Task: estimate the HSE06 + SOC result for n-type conduction in ximengite (bismuth phosphate).
Answer: 900 K Seebeck coefficient when doped to 1e+18 carriers per cubic centimeter -747 uV/K, 900 K Seebeck coefficient when doped to 1e+19 carriers per cubic centimeter -549 uV/K, 900 K Seebeck coefficient when doped to 1e+20 carriers per cubic centimeter -351 uV/K and 900 K Seebeck coefficient when doped to 1e+21 carriers per cubic centimeter -157 uV/K

Q: What does r2SCAN+U give for AgMgCo2F8 (Amm2)?
A: The average phonon frequency of the Ag atoms is 143 cm-1, the average phonon frequency of the Mg atoms is 336 cm-1, the average phonon frequency of the Co atoms is 214 cm-1 and the average phonon frequency of the F atoms is 274 cm-1.

Task: estimate the r²SCAN result for rhombohedral CuGeAsTe (R3m, no. 160).
Answer: temperature coefficient of resistance (TCR) at room temperature 0.36 % per K, ρ(77 K) 9.0 micro-ohm cm, ρ_wire (8 nm, 300 K, best of three axes) 85 micro-ohm cm, current-weighted carrier mean free path ℓ (300 K) 8.4 nm, Drude lifetime τ_D at room temperature 15 fs and Wiedemann–Franz estimate of κ_e at room temperature 15 W m⁻¹ K⁻¹

Task: estimate the r2SCAN + SOC result for electrons in ZnBeSe2 (Pna21).
Answer: max. power factor/τ (T = 300 K) 20 ×10¹⁰ W/(m K² s), max. power factor/τ (T = 600 K) 54 ×10¹⁰ W/(m K² s) and max. power factor/τ (T = 900 K) 86 ×10¹⁰ W/(m K² s)

Q: What does r2SCAN+rVV10 and r2SCAN give for orthorhombic DyCo(CN)6·4H2O (Cmcm, no. 63)?
A: The average energy of the polar longitudinal-optic modes is 44 meV.

Task: estimate the r2SCAN+U result for tetragonal Gd2Mo2O7 (I41/a, no. 88).
Answer: root-mean-square displacement of Gd along one axis at 0 K 0.034 Å, root-mean-square displacement of Mo along one axis at 0 K 0.031 Å and root-mean-square displacement of O along one axis at 0 K 0.056 Å

Task: estimate the r²SCAN result for tetragonal LaBiCu2O2Se2 (P4mm, no. 99).
Answer: static k value 50.5

Task: estimate the r²SCAN result for CaTa2O3(PO4)2 (C2/c) (at 600 K).
Answer: Λ_median of heat-carrying phonons 7.3 nm, median group velocity of heat-carrying phonons 2.8 km s⁻¹ and median lifetime of heat-carrying phonons 2.8 ps

Task: estimate the r2SCAN+rVV10 result for monoclinic MnPS3 (manganese phosphorus trisulfide) (C2/m, no. 12) (at a temperature of 600 K).
Answer: lattice thermal conductivity (κ_l) along [100] 3.3 W m⁻¹ K⁻¹, lattice thermal conductivity along [010] 3.0 W m⁻¹ K⁻¹ and κ_L,c 1.2 W m⁻¹ K⁻¹

Q: What does r2SCAN+U + SOC give for TiNb3O6 (R-3) (remark: The undoped crystal's own electrons and holes change the coefficient by 10 μV/K or more up to 10¹⁸ per cm³ at 600 K and up to 10²⁰ at 900 K, and the second set's often at heavier doping and lower temperature too. Those values hang on the gap, and on giving electrons and holes the same relaxation time. HSE06 gives these bands a gap of 1.36 eV)?
A: The undoped Seebeck coefficient at 600 K is 131 uV/K and the undoped Seebeck coefficient at 900 K is 99 uV/K.

Q: What does PBEsol + SOC give for rhombohedral Nb2W3Mo2 (R-3m, no. 166)?
A: The phonon energy at 50% accumulation of the 77 K electrical resistivity is 20 meV.

Task: estimate the r²SCAN result for tetragonal Zr2Pd2InSb (I-42d, no. 122) (remark: without LO-TO splitting).
Answer: top zone-centre optical mode 207 cm-1